methylated amorphous SiO2 (a model of SiOCH), with 2.8 Si-CH3 and 1.4 OH per nm², carrying the product of O-H* + MoO2Br2 → O-MoO2Br* + HBr, H2 adsorbed, 1.45 nm² cell; rev-vdW-DF2//r2SCAN+rVV10 (remark: not checked against measurements; one patch of a glass that a learned potential made; the slab may have a lower form); molecular adsorption energy (negative if bound) -0.06 eV
bare W(110), bis(tert-butylimido)bis(dimethylamido)molybdenum adsorbed on a full inhibitor layer of 3-hexyne (bound by hexyne → C6H9* + ½ H2; 3.4 per nm²), less one molecule per cell,, 1.48 nm² cell; rev-vdW-DF2//r2SCAN+rVV10 (remark: not checked against measurements); molecular adsorption energy (negative if bound) -0.78 eV
bare Ru(0001) slab, dichlorobis(cyclopentadienyl)hafnium adsorbed on a full inhibitor layer of acetic acid (bound by AcOH → C2H3O2* + ½ H2; 7.6 per nm²), 1.57 nm² supercell; r2SCAN+rVV10 (remark: not checked against measurements); molecular adsorption energy (negative if bound) -0.47 eV
TiN (100), bare, trichloro(propyl)silane adsorbed, 1.16 nm² supercell; optB88-vdW//r2SCAN+rVV10 (remark: not checked against measurements); molecular adsorption energy (negative if bound) -1.82 eV